First-principles data

HgSrO2 in #166, (0001)-plane biaxial strain: -0.75% / DFT (LDA) / strain energy 0.723 meV per atom / mean biaxial stress (tension positive) -0.838 GPa